selenium at the Σ9 (114)[1-10] symmetric tilt grain boundary in bcc molybdenum (1 solute atom per 0.84 nm²) was studied in r²SCAN (remark: not checked against measurements), where its surface segregation energy from a substitutional site in bulk Mo, solute at its most stable site on either fracture surface (negative if bound) equals -4.83 eV.
Within r²SCAN, silver at the coincidence-lattice interface of molybdenum (110) with the (0001) face of β-phase Si3N4 (solute coverage 1 atom per 1.05 nm², 15:2 coincidence cell, 19.5° rotation, Si3N4 strained 3.6% and 1.5%) (remark: not checked against measurements; an idealized interface, with no sites tried inside the Si3N4; the fracture surfaces are metastable; the parted face has a broken bond, near which the guest sits; includes a transfer of charge that parted faces wouldn't have) is found to have a surface segregation energy, substitutional solute in bulk Mo to the Si3N4 fracture surface, negative if bound of -2.08 eV.
Bi at the coincidence interface of Mo(110) with Al-terminated α-Al2O3(0001) (one solute atom per 0.77 nm², matched at 11:4 surface cells, rotated by 7.1°, Al2O3 strained by 2.4% and -3.9%) was studied in r²SCAN (remark: not checked against measurements; an idealized interface, with no sites tried inside the Al2O3; the cell's two interfaces act on each other across the thin layer), where its surface segregation energy, substitutional solute in bulk Mo to the Mo fracture surface, negative if bound equals -5.20 eV.
Hf segregant at the Ta-terminated Mo(110)/WC-type TaN(0001) coincidence interface (solute coverage 1 atom per 1.05 nm², 15:14 coincidence cell, 0.4° rotation, TaN strained 1.4% and -0.7%) was studied in r²SCAN (remark: not checked against measurements; an idealized interface, with no sites tried inside the TaN; the host has moments that may be an artifact), where its surface segregation energy, substitutional solute in bulk Mo to the Mo fracture surface, negative if bound equals -0.71 eV.